| formula | space group | experimental value | method | result |
|---|---|---|---|---|
| antiperovskite La3InC | - | - | r2SCAN meta-GGA | density 6.23 g/cm³; energy above competing phases 5 meV/atom; cohesive energy 4.82 eV/atom; states at Fermi level 0.55 per eV per atom |
| RbSiN2H | Cmce | - | r²SCAN+rVV10 | density 3.57 g/cm³; energy above competing phases -20 meV/atom; cohesive energy 4.36 eV/atom |
| Ru5Ir3B4 | R3m, no. 160 | - | r2SCAN meta-GGA | density 13.66 g/cm³; energy above competing phases 55 meV/atom; cohesive energy 6.67 eV/atom; states at Fermi level 0.55 per eV per atom |
| half-Heusler HfNiSn | - | density = 10.5 g/cm³ (AgAsMg type, powder, X-ray density) | r2SCAN meta-GGA | density 10.53 g/cm³; energy above competing phases -199 meV/atom; cohesive energy 5.44 eV/atom |
| ZrBr4 | Pca21 | ZrBr4 (Pa-3): cohesive energy = 3.75 eV per atom (heats of formation); ZrBr4 (cubic, Pa-3): density = 3.98 g/cm³ (298 K) | r²SCAN+rVV10 | density 4.26 g/cm³; energy above competing phases -175 meV/atom; cohesive energy 3.96 eV/atom |
| Be(OH)2 | C2, no. 5 | Be(OH)2 (P212121): density = 1.909 g/cm³, cohesive energy = 517.98 kcal/mol (single crystal, atomization enthalpy at 298.15 K) | r²SCAN+rVV10 | density 2.08 g/cm³; energy above competing phases 45 meV/atom; cohesive energy 4.66 eV/atom |
| KYNi4Ge4 | P4/mmm, no. 123 | - | r2SCAN meta-GGA | density 6.27 g/cm³; energy above competing phases 82 meV/atom; cohesive energy 4.33 eV/atom; states at Fermi level 0.64 per eV per atom |
| RaAuBi | P-6m2, no. 187 | - | r2SCAN meta-GGA | density 9.95 g/cm³; energy above competing phases 17 meV/atom; cohesive energy 3.23 eV/atom; states at Fermi level 0.05 per eV per atom |
| Na2Y(CO3)2(OH) | C2/c, no. 15 | - | r2SCAN meta-GGA | density 3.02 g/cm³; energy above competing phases 4 meV/atom; cohesive energy 5.51 eV/atom |
| brucite Mg(OH)2 | P-3m1, no. 164 | density = 2.39 g/cm³ (brucite, given as specific gravity), cohesive energy = 2005.9 kJ/mol, or 4.1579 eV per atom (enthalpy of atomisation at 298 K) | r²SCAN+rVV10 | density 2.47 g/cm³; energy above competing phases -21 meV/atom; cohesive energy 4.35 eV/atom |
| Li2PtSb | F-43m, no. 216 | - | r2SCAN meta-GGA | density 8.75 g/cm³; energy above competing phases -20 meV/atom; cohesive energy 3.58 eV/atom; states at Fermi level 0.30 per eV per atom |
| RbCu4S4 | P-3m1 | - | DFT (PBE) | density 4.54 g/cm³; energy above competing phases 35 meV/atom; cohesive energy 3.38 eV/atom; states at Fermi level 0.27 per eV per atom |
| Y2O3 | R-3c, no. 167 | Y2O3 (bcc, Ia-3): density = 5.03 g/cm³; Y2O3 (cubic, Ia-3): cohesive energy = 7.2726 eV per atom (0 K) | r2SCAN meta-GGA | density 5.15 g/cm³; energy above competing phases 50 meV/atom; cohesive energy 7.17 eV/atom |
| Pd3H2 | P-3m1, no. 164 | - | r2SCAN meta-GGA | density 10.26 g/cm³; energy above competing phases 42 meV/atom; cohesive energy 3.44 eV/atom; states at Fermi level 0.31 per eV per atom |
| Ga3Al5 | Im-3m | - | r²SCAN+rVV10 | density 4.38 g/cm³; energy above competing phases 66 meV/atom; cohesive energy 3.41 eV/atom; states at Fermi level 0.38 per eV per atom |
| LiCl·H2O | Amm2, no. 38 | LiCl(H2O) (phase not stated): density = 1.8 g/cm³ | r2SCAN meta-GGA | density 1.57 g/cm³; cohesive energy 3.49 eV/atom |